Simulation summary

Li3Ni3OF7 [R3m]
functional: r2SCAN+U
net moment: 0.00 μB per atom